We ran DFT-LDA on SiP in R3m and found that its energy relative to the R-3m structure is -1.52 meV/atom. When HfMgN2 in Pnma, #62 is calculated with DFT (PBEsol), the energy relative to the R-3m structure is 69.67 meV/atom. When AgAlO2 in P63/mmc is calculated with r2SCAN+D4, the energy relative to the R-3m structure is 0.27 meV/atom. When Sb2S2Te in R3m is calculated with DFT-LDA (remark: doubtful: it includes the strain energy of another functional's geometry), the energy relative to the R-3m structure is -70.27 meV/atom. We ran WC on ordered Sr0.5Ca0.5O in I4_1/amd, #141 (remark: doubtful: it includes the strain energy of another functional's geometry) and found that its energy relative to the R-3m structure is 6.18 meV/atom. When CaMgSe2 in R3m is calculated with HSE06 hybrid DFT (remark: doubtful: it includes the strain energy of another functional's geometry), the energy relative to the R-3m structure is 76.74 meV/atom. When Bi2Se2Te in Immm, #71 is calculated with GFN1-xTB (tight binding), the energy relative to the R-3m structure is 72.14 meV/atom. We ran r2SCAN meta-GGA on ordered BaS0.5Te0.5 in R3m, #160 and found that its energy relative to the R-3m structure is 60.90 meV/atom.